BP (space group F-43m) doped with C to 1.3×10²¹ cm⁻³ (3.12% substitution of B), regularly spaced neutral dopants, constrained to the pristine r2SCAN cell, no SO coupling / TASK on r2SCAN geometries (remark: not checked against measurements) / Ω_cell × rms electron–dopant matrix element M_kk′ for k and k′ 0.69 Å⁻¹ apart at 0.04 eV from the band edge: 57 eV Å³
amorphous oxide with a metal composition of In:Ga:Zn = 1:3:6, Zn atom (bonded to 4 O; 3.90 Å from the defect) at an O vacancy with one H 2.3 Å away (charge -1; as H on metal; the missing O was bonded to 1 Ga and 3 Zn; the metals nearest to the vacant site are Ga at 1.5 Å, Zn at 1.7 Å, Zn at 1.7 Å, Zn at 2.6 Å and In at 3.4 Å) / r²SCAN (remark: not checked against measurements; a learned potential made the glass; metals trap two of the electrons, and in HSE06 such forms are almost never as stable as charge +1; without the cell's charged background, about 0.2 eV higher per unit of positive charge; with the core hole its sign may differ) / initial-state Zn 1s core-level binding energy shift relative to the Zn average in the defect-free film: 0.01 eV / defect-induced initial-state shift in the Zn 1s binding energy of the same atom: 0.00 eV
a single Al adatom on Cu(110) under 3% of biaxial tension / r2SCAN+rVV10 (remark: this method missed its lab check on metal adatoms; one such structure, met by chance) / atomic adsorption energy with respect to the isolated atom, once incorporated into or reconstructing the surface: -4.421 eV
diffusion of the interstitial O along the coincidence interface of Al3Sc(111) with Ru(0001), 3:13 surface unit cells, twist angle 16.1°, in-plane strain in Ru of 2.7% and 2.7% / GGA-PBEsol (remark: the same calculation in r2SCAN missed its lab check; an idealized interface) / energy barrier to migration along [10-1]: 0.55 eV / energy barrier to migration along [-12-1]: 0.55 eV / excess migration barrier over bulk for the easiest direction: 0.12 eV / migration barrier in the easiest direction minus the bulk's, plus the segregation energy: -0.42 eV
gaseous Ir(iPr-amd), name: (N,N'-diisopropylacetamidinato)iridium / G0W0@ωB97X-D3(BJ)//ωB97X-D3(BJ) (remark: not checked against measurements) / binding energy of occupied level 13, counted from the highest, with levels of like energy grouped: 14.3 eV / binding energy of occupied level 14, counted from the highest, with levels of like energy grouped: 14.7 eV / binding energy of occupied level 15, counted from the highest, with levels of like energy grouped: 15.2 eV / binding energy of occupied level 16, counted from the highest, with levels of like energy grouped: 16.3 eV / binding energy of occupied level 17, counted from the highest, with levels of like energy grouped: 16.8 eV / binding energy of occupied level 18, counted from the highest, with levels of like energy grouped: 17.6 eV
tetragonal (P42/nmc) ZrO2 with uncompensated vacancies on 1.56% of the O sites, clamped to the polar phase's (111) plane at -2% biaxial strain, in its own lowest orientation, Zr32O63 cell / r2SCAN+rVV10 / mean bond length around O: 2.146 Å
H-covered In0.25Ga0.75N(0001), reaction H* + H* → H2(g) (recombinative desorption) at two neighbouring top atoms (Ga-H and Ga-H), H on three top atoms in four, 1.11 nm² cell / RPBE//r2SCAN+rVV10 (remark: r2SCAN+rVV10 missed its lab check on barriers; one random arrangement of the alloy) / E_a: 2.16 eV / backward barrier from the adsorbed products: 0.30 eV
ZnInGaO4 in R3m, K on In's site, ordered model, charge -2, no free-carrier scattering, averaged over directions / HSE06 (partly with r2SCAN force constants) + T-matrix and Boltzmann transport (remark: the same calculation in r2SCAN missed its lab check on dopants that give free carriers; the defect's scattering is probably a little low; the real, disordered material conducts heat much less well) / phonon thermal conductivity at 300 K and a defect density of 1 × 10¹⁷ cm⁻³: 24.6 W/(m·K) / k_L (300 K, defect conc. 1e18 cm⁻³): 24.6 W/(m·K) / lattice heat conductivity for 1 × 10¹⁹ defects per cubic centimeter at 300 K: 24.2 W/(m·K) / κ_ph (T = 300 K, N_def = 1 × 10²⁰ cm⁻³): 21.4 W/(m·K) / phononic thermal conductivity at 300 K with 1 × 10²¹ defects per cubic centimetre: 12.9 W/(m·K)
SiH3SiHSiH3 adsorbed at 2.9 PF3 nm⁻² precoverage on the Ni-terminated δ-Ni2Si(100) surface (axes b<a<c), slab area 1.05 × 10⁻¹⁴ cm² per cell / optB88-vdW//rev-vdW-DF2 (remark: the same calculation in rev-vdW-DF2 missed its lab check on clean surfaces; the layer rearranges into a higher form than its reference, and a lower one may exist; an adsorbate has partly split) / ΔE_form (ref. SiH4(g) and H2(g)): -2.57 eV
monolayer TiOCl2 in the NbOI2 structure, after relaxation of an initially polar structure / r²SCAN (remark: the same calculation in r2SCAN+rVV10 missed its lab check; another form is lower than the polar one) / ferroelectric displacement of the metal cations along the M–O chain axis: 0.202 Å
a single Ti adatom on W(100) / r2SCAN+rVV10 (remark: this method missed its lab check on barriers; the slab's magnetism may be an artefact) / adatom migration barrier for hopping in the most favourable direction: 1.103 eV / adatom migration barrier for hopping in the second most favorable direction: 1.244 eV
V_O near the interface of SiO2 on Si0.75Ge0.25(001), Si0.75Ge0.25 lattice-matched in plane to Si, 2.0 Å into the amorphous SiO2 from interface 1, total charge 0, reaction: Si-Si + NH3 → Si-NH2 + H-Si / r2SCAN+rVV10 (remark: one path at one site in one model; an end point may not be fully relaxed; may include a change elsewhere in the stack; more than one step, with one saddle converged; the path dips below its end; not checked against measurements) / activation energy for the reverse reaction, E_a,r: 1.03 eV
Si–C bond breaking by HF molecules in aqueous solution for SiF3–CH2NH2, a cluster model of an unexposed or plasma-treated low-k dielectric film, associative attack at 1 molar etchant, with 3 more water molecules included explicitly / r2SCAN-D4/SMD//B3LYP-D4 (remark: this method missed its lab check) / G_rel of the reactant complex (RC) at 25 °C, with the infinitely separated reactants set to zero: -8.5 kJ/mol / Gibbs energy of activation for TS1 measured from the separated reactants (Si-O formation and H transfer, 25 °C): 10.8 kJ/mol / ΔG of the first intermediate (adduct) vs. separated reactants at 25 °C: -57.7 kJ/mol / G_rel of TS2 (Si–F forming, 3 × H transfer, 25 °C, zero at isolated reactants): -20.3 kJ/mol / G_rel of intermediate 2 (adduct, 25 °C, reference: reactants at infinite separation): -59.0 kJ/mol / ΔG of TS3 relative to separated reactants (Si–C bond breaking, H transfer, 25 °C): 33.6 kJ/mol
amorphous HfO2 sandwiched between TiN(111) electrodes with 5.2 additional O atoms/nm², O atom (bonded to 3 Hf at 2.02 to 2.17 Å; 3.8 Å into the amorphous HfO2 from the electrode's outer plane) in a stack / LAK ΔSCF on r2SCAN geometries (remark: atoms' shifts narrowly missed their lab check; one small model of the interface; the stack has a lower, rebuilt form; the shift's zero is unsure by a few tenths of an eV) / ΔBE(O 1s) vs. the mean in amorphous HfO2 at 3–5.5 Å from the metal: -0.25 eV
β-Si3N4, Hg(Si) center, charge +1, spin 3/2, about C1 symmetry, nucleus: Si with 4 N at 1.71 to 1.74 Å, 3.66 Å from the atom with the most spin / DD-PBE0 on HSE06 geometries (remark: the ground state is unsure; the isotropic part lacks core polarization) / A_iso(²⁹Si): 8.96 MHz / anisotropic ²⁹Si hyperfine constant b (A∥ = a + 2b): 0.16 MHz
gas-phase ligand exchange Co(acac)2 + SiCl4 → Co(acac)Cl + SiCl3OC(CH3)(CHC(CH3)(O)), acac: acetylacetonate / ωB97X-D3(BJ) / transition-state entropy at 298 K and 1 bar (relative to the separated reactants, quartet path, step 1 of 2): -171.1 J/(mol K) / zero-point contribution to the transition-state enthalpy (relative to the separated reactants, quartet path, step 1 of 2): 2.2 kJ/mol
a-GaZnO (Ga:Zn = 1:1), O atom (of a hydroxyl; neighbours Ga at 1.88 Å (which has 5 O), Zn at 2.02 Å (4 O); H at 0.994 Å; 0.99 Å from the defect) at interstitial H (charge +1; as a hydroxyl; nearest metals Zn at 2.2 Å, Ga at 2.3 Å, Zn at 2.4 Å, Zn at 2.6 Å and Ga at 2.6 Å) / r2SCAN ΔSCF (remark: a learned potential made the glass; without the cell's charged background, about 0.2 eV higher per unit of positive charge) / XPS chemical shift ΔE_b of the O 1s level relative to its mean in the defect-free film: 0.77 eV
AlAs (F-43m) with Sn on 3.12% of the Al sites (6.8×10²⁰ cm⁻³), periodic array of neutral dopants, at the undoped r2SCAN lattice, no spin-orbit coupling / TASK on r2SCAN geometries (remark: the same calculation in HSE06 missed its lab check; dopant states pin the Fermi level, so the carrier count is an estimate) / computed ΔE_g on doping (host-like band edges): -0.029 eV
anatase TiO2 in I41/amd, tetragonal, S hopping between interstitial positions, path: the lowest for long-range travel, charge +2 / HSE (remark: not checked against measurements) / lowest principal component of the activation elastic dipole tensor, transition state minus the orientation average of the ground state (positive if the crystal expands): -2.6 eV / intermediate principal value of the saddle-point elastic dipole tensor relative to the orientation-averaged ground state (positive = expansive): 4.2 eV / max. principal value of the migration dipole tensor, transition state minus orientational average of the ground state (> 0 for expansion): 7.7 eV
gas-phase insertion pathway from WO2Cl2 + SiHCl to WO2(SiHCl2)Cl / ωB97X-D3(BJ) / Hirshfeld partial charge on W in the reaction product: 0.67 e / Hirshfeld partial charge on Si in the reaction product: 0.26 e
shorted MIM capacitor with a wurtzite Al0.67Sc0.33N(0001) dielectric and Mo(110) electrodes, 8 cation planes thick, ordered alloy with zigzag chains of the rarer cation, bcc Mo strained to fit the film, abrupt single-domain model, with 1/3 N removed and 1/3 O added for each outermost cation at its top interface, polarized away from the top interface / TASK on r2SCAN+rVV10 geometries (remark: not checked against measurements) / through-thickness electric field in the film (positive along P, negative against it): 2.3 MV/cm
vitreous GeO2, reaction Ge-O + CH3OH → Ge-OCH3 + H-O of one molecule with one Ge-O bond, attack at the Ge of one GeO4 unit, 1.74 Å bond taken as typical, leaving O shared by 2 Ge with a bridging angle of 126° / rev-vdW-DF2 on r2SCAN+rVV10 geometries (remark: the same calculation in r2SCAN+rVV10 missed its lab check on reaction energies; a learned potential made the glass) / reaction energy relative to the gas-phase molecule and the pristine glass (negative = exothermic): 0.55 eV
substitutional N on the O site in amorphous Ga-Zn-O (Ga:Zn = 5:1), site: O, original bonds: O–Ga 1.81 Å, O–Ga 1.92 Å, O–Zn 2.02 Å / HSE (remark: a learned potential made the glass; not checked against measurements, and a related check on crystals missed; a single hole may be bound too weakly; one site in one model) / effective Hubbard correlation energy U of the defect: 0.02 eV
amorphous oxide with a metal composition of In:Ga:Zn = 2:1:3, O atom (of those within 4 Å) whose 1s level changes most at an O vacancy (charge +2) / r2SCAN with half a core hole (remark: such values missed their lab check; a learned potential made the glass; some sites include a lasting rearrangement of the glass) / mean O K-edge absorption onset over 30 sites (cross-section threshold 0.25 Mb, 1 eV broadening, calibrated to the measured ZnO peak): 531.50 eV / onset energy E_onset of the O K absorption edge at 0.25 Mb (smallest of 30 site values, 1 eV broadening, calibrated against the measured ZnO peak): 530.84 eV / O K-edge onset (σ = 0.25 Mb, 1 eV broadening, calibrated to expt. ZnO peak, max. of 30 sites): 532.65 eV / 1σ scatter of the O K-edge XAS onset over 30 sites: 0.47 eV / mean O K-edge leading-edge position at 0.25 Mb for the 3 sites with 3 In and 1 Zn in the first coordination shell (1 eV broadening, calibrated to the experimental ZnO peak position): 531.32 eV / onset energy E_onset of the O K absorption edge at 0.25 Mb (average of the 5 sites with a first coordination shell of 1 In, 1 Ga and 2 Zn, 1 eV broadening, calibrated against the measured ZnO peak): 531.69 eV
gaseous BrF4, name: bromine tetrafluoride / binary-encounter-Bethe (BEB) theory on Hartree-Fock orbitals with an ωB97M-V threshold (remark: this method missed its lab check) / maximum total electron-impact ionization cross section: 6.72 Å²
product complex of the gas-phase ligand exchange Cu(dmap)2 + SiH(CH3)3 → CuH(dmap) + Si(CH3)3(OCH(CH2N(CH3)2)(CH3)), doublet; dmap: 1-dimethylamino-2-propoxide / ωB97X-D3(BJ) / entropy with respect to the infinitely separated reactants (298 K, 1 bar): -174.2 J/(mol K) / Hirshfeld fragment charge (first reactant): 0.09 e / net unpaired spin population on the atoms from the first reactant: 0.87
SiI2OCH3 adsorbed on Si-terminated NbSi2(10-12) precovered with 11.7 O per nm², 1.53 nm² cell / rev-vdW-DF2 (remark: the surface itself rearranges; the layer rearranges into a lower form than its reference; may include a further rebuilding of the surface) / net QTAIM charge on the adsorbate: -0.37 e / work function change upon adsorption, ΔΦ: -0.78 eV / wavenumber of the stiffest harmonic adsorbate mode: 3078 cm^-1
reaction Ti(C6H6)2* → Ti(cyclo[CCHCHCHCHCH])(C6H6)* + H* on Si/Ti-terminated C54-TiSi2(131) (axes a < b < c) / harmonic transition-state theory on r2SCAN+rVV10//rev-vdW-DF2 (remark: the same calculation in rev-vdW-DF2 missed its lab check on barriers; the barrier may be too low, as DFT didn't follow the whole path) / log10 of the rate constant of the forward reaction in s⁻¹ at 200 °C: 6.5 / log10 of the rate constant of the forward reaction in s⁻¹ at 300 °C: 7.3 / log10 of the rate constant of the forward reaction in s⁻¹ at 400 °C: 7.9 / log10(k_rev/s⁻¹) at 300 °C, per site at unit coverages: -6.9 / log₁₀ of the surface reaction probability per collision from the gas phase at 300 °C: 0.0
the gas-phase dissociation BCl2(hfac)⁻ → BCl2⁻ + hfac, hfac: hexafluoroacetylacetonato / ωB97M-V//ωB97X-D3(BJ) (remark: not checked against measurements) / ΔE_diss(0 K): 7.16 eV
InP in F-43m, cubic, ordered substitutional alloy with Ge occupying 1/8 of the In sites, neutral In7GeP8 supercell, space group F-43m, (111)[11-2] shear, all other stress components relaxed / r²SCAN / bond distance r_In–P (bond with the largest elongation, shear strain 38.5%): 2.697 Å / bond distance r_In–P (bond with the largest elongation, shear strain 42%): 2.752 Å
amorphous In-Ga-Zn oxide (In:Ga:Zn = 2:3:1), In atom (neighbours O at 2.05, 2.07, 2.09 and 2.11 Å; nearest metal Zn at 2.83 Å; 2.69 Å from the defect) at interstitial H (charge +1; as a hydroxyl; nearest metals Ga at 2.3 Å, In at 2.6 Å, In at 2.7 Å, In at 2.9 Å and In at 2.9 Å) / r²SCAN (remark: not checked against measurements; a learned potential made the glass; without the cell's charged background, about 0.2 eV higher per unit of positive charge; with the core hole its sign may differ) / initial-state In 1s core-level binding energy shift relative to the In average in the defect-free film: 0.11 eV / defect-induced initial-state shift in the In 1s binding energy of the same atom: 0.16 eV
diffusion of the interstitial O along the coincidence interface of tetragonal WSi2(110) with Si-terminated 3C-SiC(111), 4:9 supercell match, relative rotation 0.2°, with the strain (-1.7% and -2.5%) applied to SiC / r²SCAN (remark: this method missed its lab check; an idealized interface) / ΔE_seg (reference: same defect in bulk WSi2, negative = segregation favored): -4.72 eV